Calculated properties

Task: estimate the r2SCAN+U result for CaZn(CO3)2 in R-3, No. 148.
Answer: incompressibility 106 GPa